Simulation summary

O7 Sr1 V4 (C2/c); r2SCAN; total magnetic moment per atom: 0.67 μB/atom
Zn2SeTe (Pmc21); PBE; mean atomic volume: 26.3 Å³ per atom
BaSmMn4O7 (P1); PBE+U; formation energy per atom: -2.49 eV per atom
Ge1 Hf1 O8 Si1 Zr1 (I-4m2), ε_[110] = +1.5%, uniaxial; HSE06@PBE; calculated bandgap energy: 6.63 eV
As3 Ga6 P1 Sb2 (Cm); PET-OMAD-S (machine-learned potential); formation energy per atom: -0.01 eV per atom
Ag1 Au1 F4 (I4/mcm); PBE; mh* (harmonic average over directions): 3.226 mₑ
Al1 As2 Ga2 N1 (P3m1); MACE-MPA-0 (machine-learned potential) (remark: without LO-TO splitting); ω_max(Γ): 552 1/cm
HfZrSiO6 (P3m1); PBE; average electron effective mass: 1.49 mₑ